Calculated properties

Task: estimate the RPBE//rev-vdW-DF2 result for (CH3)2NNH2 adsorbed on Mo(110) precovered with 8.0 Cl per nm² (1.12 nm² cell) (remark: the same calculation in rev-vdW-DF2 missed its lab check on clean surfaces; the layer rearranges into a higher form than its reference, and a lower one may exist).
Answer: adsorption energy, with more negative values meaning stronger binding 0.75 eV and change in E_ads with respect to the pristine surface (positive = less strongly bound) 1.37 eV

Q: What does RPBE//rev-vdW-DF2 give for HI adsorbed on Ni-terminated δ-Ni2Si(100) (axes b < a < c) precovered with 6.7 I per nm² (1.05 nm² cell) (remark: the same calculation in rev-vdW-DF2 missed its lab check on clean surfaces)?
A: The adsorption energy, with more negative values meaning stronger binding is 0.28 eV and the change in E_ads with respect to the pristine surface (positive = less strongly bound) is 0.61 eV.

Task: estimate the r2SCAN+rVV10//rev-vdW-DF2 result for SiCl4 adsorbed on Si-terminated tetragonal MoSi2(112) precovered with 16.9 Si per nm² (1.24 nm² cell) (remark: the same calculation in rev-vdW-DF2 missed its lab check on clean surfaces; the surface itself rearranges; the layer rearranges into a lower form than its reference; the layer has a lower arrangement that the search missed).
Answer: adsorption energy, with more negative values meaning stronger binding -0.48 eV and change in E_ads with respect to the pristine surface (positive = less strongly bound) -0.06 eV

Task: estimate the HSE06-D3//r2SCAN+rVV10 result for EtSH adsorbed on bare amorphous Al2O3 (coverage 0.90 per nm², intact) (remark: not checked against measurements; one small patch, and a learned potential made the glass; at best metastable, as a reacted form is lower in r2SCAN+rVV10).
Answer: E_ad (negative values indicate attraction to the surface) -1.27 eV

Task: estimate the RPBE//rev-vdW-DF2 result for HCl adsorbed on Cl-precovered (5.2 nm⁻²) Si-terminated NbSi2(10-12) (1.53 nm² cell) (remark: the same calculation in rev-vdW-DF2 missed its lab check on clean surfaces).
Answer: adsorption energy, with more negative values meaning stronger binding 0.00 eV and change in E_ads with respect to the pristine surface (positive = less strongly bound) -0.02 eV

Task: estimate the r2SCAN+rVV10//rev-vdW-DF2 result for CO-precovered Ru(0001) (5.9 CO per nm²) with adsorbed O2 (1.02 nm² cell) (remark: the same calculation in rev-vdW-DF2 missed its lab check on clean surfaces; an adsorbed state may be short-lived).
Answer: adsorption energy, with more negative values meaning stronger binding -2.21 eV

Q: What does ωB97M-V//r2SCAN+rVV10 give for Zr(NMe2)4 adsorbed on hydroxylated bixbyite In2O3(111), with 3.4 bridging OH per nm² (coverage 0.56 per nm², intact) (remark: not checked against measurements; at best metastable, as a reacted form is lower in r2SCAN+rVV10; a bond of the surface opens)?
A: The E_ad (negative values indicate attraction to the surface) is -2.46 eV.

Q: What does rev-vdW-DF2 give for MoO2Cl2 adsorbed on bare tetragonal W2N(001), of the β-Mo2N type (coverage 0.68 per nm², intact) (remark: the same calculation in r2SCAN+rVV10 missed its lab check; the surface is metastable, as it has a lower form)?
A: The E_ad (negative values indicate attraction to the surface) is -6.17 eV.

Task: estimate the rev-vdW-DF2 result for Al(CH3)2Cl on Al/Cu-terminated θ-CuAl2(101) (remark: this method missed its lab check).
Answer: adsorption energy, with more negative values meaning stronger binding -1.25 eV and formation energy referenced to solid Al and gas-phase CH4, HCl and H2 -1.10 eV

Q: What does RPBE//rev-vdW-DF2 give for atomic I adsorbed on Ni/Si-terminated NiSi(111) precovered with 6.0 I per nm² (1.16 nm² cell) (remark: the same calculation in rev-vdW-DF2 missed its lab check on clean surfaces; the surface itself rearranges; the layer rearranges into a higher form than its reference, and a lower one may exist)?
A: The adsorption energy, with more negative values meaning stronger binding is -0.68 eV and the change in E_ads with respect to the pristine surface (positive = less strongly bound) is 1.65 eV.

Q: What does RPBE//rev-vdW-DF2 give for CH3 adsorbed on F-precovered (13.0 nm⁻²) Al-terminated RuAl(100) (1.07 nm² cell) (remark: the same calculation in rev-vdW-DF2 missed its lab check on clean surfaces; the surface itself rearranges; the layer rearranges into a higher form than its reference, and a lower one may exist)?
A: The adsorption energy, with more negative values meaning stronger binding is -0.56 eV and the change in E_ads with respect to the pristine surface (positive = less strongly bound) is 1.48 eV.

Task: estimate the RPBE//rev-vdW-DF2 result for Si3H8 adsorbed on Si-terminated TaSi2(10-12) precovered with 7.9 Cl per nm² (1.53 nm² cell) (remark: the same calculation in rev-vdW-DF2 missed its lab check on clean surfaces; the surface itself rearranges; the layer rearranges into a lower form than its reference; an adsorbed state may be short-lived; it may split as it lands; may include a further rebuilding of the surface).
Answer: adsorption energy, with more negative values meaning stronger binding 0.23 eV